Formula; System; Theory; Remark; Result
C16 CuAl2; nickel-for-copper substitution; DFT-PBEsol; not checked against measurements; "relaxation volume -2.8 Å3; rate of change of formation energy with (001) in-plane biaxial tensile strain 21 meV/%; strain derivative of the defect formation energy under uniaxial tension along [100] 7 meV/%"
face-centered cubic Ir; substitutional rhenium dopant; RPBE; the same calculation in PBEsol missed its lab check; diagonal component of the isotropic elastic dipole tensor, P11 = P22 = P33 (positive for lattice expansion) 0.5 eV
Mo(NH)(CO)3* → Mo(NH)(CO)2* + CO* on the Mo/N-terminated β-Mo2N(001) surface; -; RPBE//rev-vdW-DF2; only an estimate, as no saddle converged; forward activation barrier from the adsorbed reactant 0.33 eV
dissociation of Sc(SiH3)Cl2 into Sc(SiH3)Cl and Cl in the gas phase; -; CCSD(T)//ωB97X-D3(BJ); not checked against measurements; bond dissociation energy at 0 K 5.42 eV
rutile-type TiO2–GeO2 superlattice with (100) interfaces; (m, n) = (3, 3) cation layers, stress σ = 0, space group P2/m; r2SCAN+rVV10; not checked against measurements; "average bond length dav of Ti 1.945 Å; minimum Ti bond distance d_min 1.920 Å; effective coordination number (ECN) of titanium 6; maximum titanium offset with respect to its site in the ideal structure 0.09 Å; average bond length dav of Ge 1.897 Å; minimum Ge bond distance d_min 1.893 Å"
amorphous In-Ga-Zn oxide (In:Ga:Zn = 2:1:2); O atom (neighbours Ga at 2.01 Å (which has 6 O), In at 2.17 Å (6 O), Zn at 2.22 Å (5 O), In at 2.26 Å (5 O)), defect-free, quenched sample 4; LAK ΔSCF on r2SCAN geometries; "not checked against measurements; a learned potential made the glass"; ΔEB(O 1s) with respect to the pristine-film O average -0.29 eV
the reaction Rh(CH2CHCH2)(CO)2(g) + 6 HCOOH(g) → Rh(s) + 11 CO(g) + 11/2 H2(g) + 3 H2O(g); -; rev-vdW-DF2; this method missed its lab check, putting depositions too far uphill; "ΔEel for the reaction 10.79 eV; thermodynamic driving force as ΔG of reaction at 200 °C, each gas at 1 bar 0.85 eV; thermodynamic driving force as ΔG of reaction at 300 °C, each gas at 1 bar -0.87 eV; thermodynamic driving force as ΔG of reaction at 400 °C, each gas at 1 bar -2.60 eV"
non-crystalline HfO2 with 6.7 surface OH groups per square nanometer; "reaction O-H* + HfI4 → O-HfI3* + HI at a full inhibitor layer of aniline (bound by aniline + OH* → C6H6N* + H2O; 4.2 per nm²), less one molecule per cell,, supercell area 1.19 nm², p_gas = 10 Pa"; transition-state theory on optB88-vdW//r2SCAN+rVV10; "not checked against measurements; one patch of a glass that a learned potential made; with estimated vibrations"; "log10 of the site-normalized net reaction rate in s⁻¹ at 150 °C, with competing channels neglected -4.3; log10 of the site-normalized net reaction rate in s⁻¹ at 250 °C, with competing channels neglected -3.9; log10 of the site-normalized net reaction rate in s⁻¹ at 350 °C, with competing channels neglected -3.5"